Task: estimate the rVV10 result for indium nitride (In<sub>5</sub>N<sub>4</sub>) (space group R-3m).
Answer: formation energy 0.3 eV/atom

Task: estimate the HSE06 hybrid DFT result for ZrNbTiN3 (space group P-3m1) (remark: doubtful: it includes the strain energy of another functional's geometry).
Answer: formation energy -1.6 eV/atom

Task: estimate the r2SCAN meta-GGA result for AlNaPH (space group P6<sub>3</sub>mc).
Answer: formation energy -0.6 eV/atom

Q: What does AM05 give for ordered Sc<sub>2</sub>Te<sub>2.5</sub>Se<sub>0.5</sub> (space group C2)?
A: The formation energy is -1.3 eV/atom.

In the lab, AuSn (hexagonal, P63/mmc) shows a formation enthalpy of -30.5 kJ/mol (298 K).
Task: estimate the LAK result for AuSn intermetallic (space group Cmcm) (remark: doubtful: it includes the strain energy of another functional's geometry).
Answer: formation energy 0.1 eV/atom

Q: What does DFT-LDA give for copper tin antimonide (CuSnSb) (space group Pmn2<sub>1</sub>) (remark: doubtful: it includes the strain energy of another functional's geometry)?
A: The formation energy is 0.0 eV/atom.

Task: estimate the HSE06 hybrid DFT result for MgHf2Ti (space group P4/mmm).
Answer: formation energy 0.1 eV/atom

Q: What does PBEsol+D3 give for In2GaAlN2P2 (space group Amm2, #38)?
A: The formation energy is -0.3 eV/atom.

Q: What does HSE06 hybrid DFT give for indium gallium zinc oxide (InGaZnO<sub>4</sub>) (space group Imma) (remark: doubtful: it includes the strain energy of another functional's geometry)?
A: The formation energy is -1.7 eV/atom.

Task: estimate the DFT (PBEsol) result for YGaO2Te (space group P4mm).
Answer: formation energy -2.1 eV/atom

Q: What does MS1 give for AgScSnO4 (space group I-4)?
A: The formation energy is -1.8 eV/atom.

Q: What does PET-OMAD-S (machine-learned potential) give for ordered GaAs<sub>0.75</sub>Sb<sub>0.25</sub> (space group P-4m2)?
A: The formation energy is -0.2 eV/atom.

Q: What does r2SCAN meta-GGA give for Pt3Zn5 (space group Cmmm)?
A: The formation energy is -0.5 eV/atom.

Task: estimate the DFT (PBEsol) result for HfTa<sub>2</sub> intermetallic (space group P-6m2).
Answer: formation energy 0.2 eV/atom

Q: What does WC give for perovskite GaYO<sub>3</sub> (space group Pnma) (remark: doubtful: it includes the strain energy of another functional's geometry)?
A: The formation energy is -2.8 eV/atom.

Q: What does DFT-LDA give for MgCdGe<sub>2</sub>Bi<sub>3</sub>As (space group P1)?
A: The formation energy is 0.1 eV/atom.

Q: What does vdW-DF3-opt1 give for yttrium hafnium antimonide (YHfSb) (space group P4/nmm)?
A: The formation energy is -0.8 eV/atom.

Q: What does r2SCAN meta-GGA give for potassium barium cadmium oxide (K<sub>2</sub>BaCd<sub>2</sub>O<sub>4</sub>) (space group C2/m)?
A: The formation energy is -1.6 eV/atom.

Task: estimate the rev-vdW-DF2 result for HfTi2S3Se3 (space group P3m1) (remark: doubtful: it includes the strain energy of another functional's geometry).
Answer: formation energy -1.4 eV/atom

Q: What does DFT (PBEsol) give for ZrPSe (space group Immm)?
A: The formation energy is -1.2 eV/atom.

Q: What does HSE06 hybrid DFT give for ScLaCuGa intermetallic (space group F-43m)?
A: The formation energy is -0.4 eV/atom.

Q: What does HSE06 hybrid DFT give for rubidium copper iodide (Rb<sub>3</sub>Cu<sub>2</sub>I<sub>5</sub>) (space group Immm)?
A: The formation energy is -1.1 eV/atom.

Q: What does rMS-RPBEl give for TiNb<sub>3</sub>W<sub>2</sub>Al<sub>2</sub> intermetallic (space group I4mm)?
A: The formation energy is -0.2 eV/atom.

Q: What does r²SCAN+D4 give for GaLi<sub>3</sub>P<sub>2</sub>O<sub>8</sub> (space group C2/m) (remark: doubtful: it includes the strain energy of another functional's geometry)?
A: The formation energy is -2.5 eV/atom.